Computed values

[r2SCAN + T-matrix and Boltzmann transport] m-hafnium dioxide, phosphorus at the hafnium position, off-centre P configuration, q = +1, n_def = 1 × 10^20 cm^-3, phonon–electron scattering omitted (remark: this method missed its lab check on dopants that give free carriers; the host's anharmonic force constants fit less well than usual): average phonon-defect scattering rate at 1.5 THz due to the mass difference only = 0.70 ns⁻¹, average phonon-defect scattering rate at 2 THz due to the mass difference only = 2.1 ns⁻¹, average phonon-defect scattering rate at 3 THz due to the mass difference only = 12 ns⁻¹, average phonon-defect scattering rate at 4 THz due to the mass difference only = 37 ns⁻¹, average phonon-defect scattering rate at 6 THz due to the mass difference only = 51 ns⁻¹, average phonon-defect scattering rate at 8 THz due to the mass difference only = 20 ns⁻¹
[scalar-relativistic r2SCAN] isolated neutral Cr–In atom pair, lowest electronic state identified: E_HOMO at R = 2 Å = -3.51 eV, E_HOMO at R = 2.2 Å = -3.32 eV, E_HOMO at R = 2.4 Å = -3.53 eV, E_HOMO at R = 2.6 Å = -3.55 eV
[transition-state theory on r2SCAN+rVV10] amorphous-phase SiO2, reaction Si-O + HCl → Si-Cl + H-O of one molecule with one Si-O bond, representative scissile bond of 1.61 Å, attacked Si center 4-fold coordinated by O, departing O 2-fold by Si with a bond angle of 158° (remark: not checked against measurements; a learned potential made the glass; may be several orders of magnitude too high; rough, as the saddle's unstable mode wasn't resolved; no tunnelling or back reaction): log10(k/s⁻¹) at 25 °C, with the molecule already next to the bond = -14.1, log10 of the rate in s⁻¹, normalized per bond, at the equilibrium gas loading for 1 bar and 25 °C = -22.4
[RPBE//r2SCAN+rVV10] surface-fluorinated β-Ga2O3(010), 11.6 F nm⁻², reaction Ga* + 3 F* + 3 HNMe2(g) → Ga vacancy + Ga(NMe2)3(g) + 3 HF(g) at a top Ga atom (originally bonded to 3 F and 2 O), A = 1.37 nm² per surface cell (remark: r2SCAN+rVV10 missed its lab check on which materials etch; the surface is metastable, as it has a lower form): net reaction energy per atom removed = 4.10 eV
[r²SCAN] pristine NiAl(110), recoil ejection of Al from the surface, kick along the outward normal to the Al atom, which has 6 Al-Ni and 4 Al-Al bonds to the surface and is outermost, 0.92 nm² cell at 0 K (remark: not checked against measurements): rigid dissociation energy for loss of neutral Al (no atoms relaxed) = 6.27 eV
[r2SCAN+rVV10] a free-standing (001) film of 6 cation layers cut from brookite (Pbca) TiO2, indexed on a 9.2 × 5.4 × 5.1 Å cell, with 2 HCl taken up on each face per 50 Å² cell (remark: not checked against measurements): tensile surface stress along the 5.44 Å in-plane lattice vector (compression negative) = 2.43 N/m, diagonal component of the surface stress tensor perpendicular to the 5.44 Å lattice vector (tension taken as positive) = 1.16 N/m, shear surface stress abs(f12) (axis 1 along the 5.44 Å lattice vector) = 0.86 N/m
[HSE06 on r2SCAN geometries] C-doped Si (Fd-3m, 3.12 at.% substitutional C, 1.5×10²¹ cm⁻³), periodic charge-neutral doping, pristine r2SCAN lattice constants, SOC not included (remark: not checked against measurements): ratio of doped to pristine conduction band velocity where EF would lie with one electron per dopant, corrected for the array's zone folding = 0.96, spectral weight of the unfolded conduction band at the hypothetical EF for n = N_dopant = 93 %, C-derived fraction of the conduction band (CB) at the nominal Fermi level for one electron per impurity = 2.9 %, pre-doping CB weight on the replaced atom at EF for 1 e⁻ per dopant = 3.1 %
[B2GP-PLYP-D3(BJ)//ωB97X-D3(BJ)] gaseous Ag(MeCp), name: (methylcyclopentadienyl)silver (remark: not checked against measurements): vertical IP = 7.33 eV, adiabatic ionization potential with rearrangement of the cation = 6.95 eV, EA_v = 1.06 eV, adiabatic electron affinity (AEA) = 1.22 eV, negative-ion vertical detachment energy = 1.45 eV
[r²SCAN] a-GaZnO (Ga:Zn = 2:1), Ga atom (bonded to 4 O; 3.52 Å from the defect) at interstitial H (charge +1; as a hydroxyl; nearest metals Ga at 2.4 Å, Zn at 2.5 Å, Ga at 2.7 Å, Ga at 2.8 Å and Zn at 2.8 Å) (remark: such values missed their lab check; a learned potential made the glass): ⁷¹Ga QCC (C_Q) = 22.4 MHz, quadrupolar asymmetry parameter ηQ = 0.66
[r2SCAN+rVV10] amorphous Si2N2O with NH2, OH and NH surface densities of 1.7, 3.4 and 3.4 nm⁻², respectively, etch step (*NH)2(*O)Si(OH) + HF(g) → (*NH)2(*O)SiF + H2O(g) (HF replacing OH, with a neighbouring group of the surface as the proton's relay), at the Si atom initially bonded to two O (1.62, 1.66 Å) and two N (1.70, 1.73 Å), 1.62 Å bond cleaved, 1.18 nm² surface cell (remark: its edge-sharing tetrahedra may be unusually reactive; one patch of a glass that a learned potential made; one site of one small amorphous model; the surface is metastable, as it has a lower form): interatomic distance between the newly bonded Si and F atoms in the product = 1.59 Å, interatomic distance between the newly bonded N and H atoms in the product = 1.02 Å
[transition-state theory on optB88-vdW//r2SCAN+rVV10] bare Cu(111), reaction CoCp2 → C10H9Co* + H* (by C-H scission; CoCp2 = bis(cyclopentadienyl)cobalt) at a full inhibitor layer of aniline (bound by aniline → C6H6N* + ½ H2; 5.4 per nm²), less one molecule per cell,, 1.48 nm² cell, gas at 10 Pa (remark: not checked against measurements; a higher saddle may lie on the way; an unconfirmed saddle; with estimated vibrations): Arrhenius Ea of the reaction from the adsorbed state at 250 °C = 3.53 eV, log10 of the surface reaction rate constant relative to the adsorbed state, k in s⁻¹, T = 250 °C = -22.8, log10 of the reverse rate constant in s⁻¹ at 250 °C = 9.1, log10 of the reaction probability per impingement at T = 250 °C = -31.1
[r²SCAN] InGaZnO4 with an amorphous structure, O atom (neighbours Ga at 1.84 Å (which has 4 O), In at 2.17 Å (6 O), In at 2.21 Å (4 O); 2.61 Å from the defect) at an O vacancy (charge +1; the missing O was bonded to 3 In and 1 Ga; nearest metals In at 2.0 Å, In at 2.1 Å, In at 2.4 Å, Ga at 2.4 Å and Ga at 2.9 Å) (remark: not checked against measurements; a learned potential made the glass; this form is never the stable one in HSE06): one-third of the trace of the ¹⁷O hyperfine tensor = -54.8 MHz, smallest-magnitude principal value of the ¹⁷O hyperfine tensor = -45.0 MHz, intermediate-magnitude principal value of the ¹⁷O hyperfine tensor = -45.2 MHz, ¹⁷O hyperfine tensor eigenvalue of greatest magnitude = -74.2 MHz
[a collision-limit estimate on ωB97M-V//PBE0-D3(BJ)] the gas-phase reaction SeMe(SMe) → SeMe + SMe (remark: not checked against measurements): log10 of the upper-bound first-order rate constant (s⁻¹) in the high-pressure limit at 200 °C = -7.6, log10 of the upper-bound first-order rate constant (s⁻¹) in the high-pressure limit at 300 °C = -3.2, log10 of the upper-bound first-order rate constant (s⁻¹) in the high-pressure limit at 400 °C = -0.1
[ωB97X-D3(BJ)] post-reactive complex in the gas-phase abstraction reaction of H atoms with MoO2Cl2 to give MoO2Cl and HCl, doublet state: r_Mo–Cl (bond cleaved in the reaction) = 2.53 Å, Mo-Cl MBO (bond broken on reaction) = 0.44, H-Cl bond distance (bond that forms during the reaction) = 1.30 Å, MBO of the H–Cl bond that forms in the reaction = 0.89
[BEEF-vdW on rescaled rev-vdW-DF2 geometries] Hf substituting for one Si atom at a depth of 4.4 Å in Si-terminated C54 TiSi2(111), axes chosen so that a < b < c (remark: the same calculation in rev-vdW-DF2 missed its lab check on pure metals; the clean surface is partly reconstructed): Hf-for-Si substitution energy vs. solid hafnium and silicon = 1.25 eV
[GGA-PBEsol] tetragonal (P42/nmc) ZrO2 co-doped with 6.25 at.% Y and 6.25 at.% Ta (cation basis), zero external stress, random alloy modelled by one Zr28Y2Ta2O64 SQS (remark: not checked against measurements): mean high-frequency relative permittivity = 5.54